DFT results

Calculations on a recoiling N atom in Si3N4 (β-Si3N4 structure, on a threefold axis, bonded to 3 Si, 182-atom cell at 0 K, kicked about 3° off the line of one of its bonds, away from that neighbour, 58° from pointing at a bonded neighbour, 92° from the c axis, on a line that passes 1.2 Å from the N atom 2.5 Å ahead, one trajectory after a recoil of 17.2 eV) with RPBE on r²SCAN geometries (remark: not checked against measurements) yield a highest potential energy of any trajectory frame, referenced to the ideal crystal of 13.59 eV. With PBEsol on r²SCAN geometries, we obtain for a PKA on the Si sublattice of elemental silicon (Fd-3m, cubic) (single 18.8 eV recoil along [-0.49 -1 -0.87] in a 144-atom cell at 0 K, 4-fold Si coordination, launched 56° from the vector to a bonded neighbour, initial line of flight passing 1.4 Å from the Si atom 3.6 Å ahead) (remark: not checked against measurements) a highest potential energy of any trajectory frame, referenced to the ideal crystal of 12.44 eV.